Simulation summary

Formula & Case & Theory & Remark & Result \\
\hline
clean Ge(001)-2×1 & reaction P(SiH3)3(g) → P(SiH3)2* + SiH3* (dissociative adsorption; the two halves go to facing atoms of two dimer rows) at whichever two nearby dimer atoms give the lowest path (bare Ge and bare Ge), 2.56 nm² cell & HSE06-D3(BJ)//r²SCAN+rVV10 & not checked against measurements & energy of adsorption before reaction, with negative values for bound states -1.79 eV; reaction energy ΔE, separated reactants → product -1.83 eV; energy of the product at the best site found, relative to the separated reactants -2.52 eV \\
Ni(111) clean surface & reaction H2O → OH* + H* (dissociative adsorption), periodic surface cell, 0.83 nm² & RPBE//r²SCAN+rVV10 & not checked against measurements & energy of adsorption before reaction, with negative values for bound states -0.02 eV; reaction energy ΔE, separated reactants → product -0.06 eV \\
fluorinated α-Al2O3(0001), with 10.2 F per nm² & ligand transfer F* + CCl4 → Cl* + CFCl3, which hands Cl to a top Al atom (originally bonded to 2 O and 2 F), 1.37 nm² cell & ωB97M-V//r²SCAN+rVV10 & not checked against measurements; the starting site has a lower form & energy of adsorption before the reaction step (negative if bound) -0.42 eV; overall reaction energy, separated reactants to separated products -0.04 eV; reaction energy with products still adsorbed, relative to the separated reactants -0.40 eV; E_des of the gaseous product 0.36 eV \\
α-cristobalite SiO2(101) with 4.9 single silanols per nm² & reaction O-WCl4* + H2 → O-WHCl3* + HCl (co-reactant's ligand exchange; following O-H* + WCl5 → O-WCl4* + HCl; the grafted W is bonded to one O and one OH of the surface), 1.63 nm² cell & RPBE//r²SCAN+rVV10 & not checked against measurements & energy of adsorption before reaction, with negative values for bound states 0.02 eV; reaction energy ΔE, separated reactants → separated products 0.36 eV; energy change from the separated reactants to the separated products, at the energetically preferred site found 0.70 eV; energy change from separated reactants to products still adsorbed on the surface 0.68 eV; product desorption energy -0.32 eV \\
NH2/NH-terminated β-Si3N4(10-10) (4.5 NH2/nm², 4.5 NH/nm²) & etch step (*N)3SiF + HCl(g) → (*N)2SiClF + *NH (HCl breaking the Si-N back bond), supercell cross-section 1.32 nm² & r²SCAN+rVV10 & not checked against measurements; a proton is already shared or passed in the adsorbed state & energy change on adsorption of the intact reactant (negative if bound) -1.33 eV \\
(100) silicon with a 2×1 dimer reconstruction and every dimer atom singly Cl-terminated & etch step (*O)(*Si)(*SiCl)SiCl + HCl(g) → (*O)(*Si)SiCl2 + *SiHCl (HCl breaking the Si-Si dimer bond; O inserted in one of its back bonds), supercell cross-section 1.18 nm² & HSE06-D3(BJ)//r²SCAN+rVV10 & not checked against measurements & energy change on adsorption of the intact reactant (negative if bound) -0.17 eV; ΔE (separated reactants → product) -0.57 eV \\
hydroxylated monoclinic HfO2(-111), with 2.3 terminal OH and 2.3 bridging OH per nm² & reaction O-H* + SiH4 → O-SiH3* + H2 (first ligand exchange), 1.31 nm² cell & r²SCAN+rVV10 & not checked against measurements & energy change on reactant adsorption (adsorbed minus separated) -0.50 eV; overall reaction energy ΔE (isolated reactants → isolated products) -1.09 eV; E_rxn at the preferred site among those considered (non-interacting reactants to non-interacting products) -1.22 eV; relative energy of the adsorbed product state before desorption (separated reactants = 0) -1.18 eV; gaseous product desorption energy 0.09 eV \\
α-AlF3(01-12) with a single AlF3 ad-unit & ligand transfer F* + BCl3 → Cl* + BFCl2, which hands Cl to the added Al atom (originally bonded to 5 F; already with 1 Cl in place of as many F), 1.92 nm^2 surface supercell & ωB97M-V//r²SCAN+rVV10 & not checked against measurements & energy of adsorption before the reaction step (negative if bound) -1.11 eV; overall reaction energy, separated reactants to separated products -0.10 eV; reaction energy with products still adsorbed, relative to the separated reactants -0.74 eV; E_des of the gaseous product 0.65 eV \\
otherwise uncovered (110) surface of AlSb & reaction PH3(g) + Cl* → PH2* + HCl(g) (exchange with a surface group; the molecule's H atom bonds to the surface group's Cl atom, and the rest of the molecule stays on the surface) at a surface Al atom, H adsorbed on a neighbouring Sb atom, 1.61 nm² slab cell & RPBE//r²SCAN+rVV10 & not checked against measurements & energy of adsorption before reaction, with negative values for bound states -0.56 eV; reaction energy ΔE, separated reactants → separated products 1.09 eV \\
Cl/Ge(001)-(2×1) & reaction SiH4(g) + Cl* → SiH3* + HCl(g) (exchange with a surface group; the two bonds swap partners) at a surface Sn atom next to Ge, periodic surface cell, 2.56 nm² & ωB97M-V//r²SCAN+rVV10 with a CCSD(T) cluster correction & not checked against measurements & energy of adsorption before reaction, with negative values for bound states -0.23 eV; reaction energy ΔE, separated reactants → separated products 0.12 eV; energy change from separated reactants to products still adsorbed on the surface 0.00 eV; product desorption energy 0.12 eV \\
Mo(110)-(2×1)-O surface (0.5 ML, threefold hollow sites) & reaction SiH3(NiPr2) → SiH3* + NiPr2* (dissociative adsorption), periodic surface cell, 1.12 nm² & r²SCAN+rVV10 & not checked against measurements & energy of adsorption before reaction, with negative values for bound states -0.71 eV; reaction energy ΔE, separated reactants → product -0.38 eV; energy of the product at the best site found, relative to the separated reactants -1.39 eV \\
clean (10-10)-oriented GaN surface & reaction N2H4(g) → N2H3* + H* (dissociative adsorption; N2H3 goes to the Ga atom and H to the N atom) at two top atoms that face each other across a trough (bare Ga and bare N), periodic surface cell, 1.32 nm² & RPBE//r²SCAN+rVV10 & not checked against measurements & energy of adsorption before reaction, with negative values for bound states -1.23 eV; reaction energy ΔE, separated reactants → product -1.67 eV \\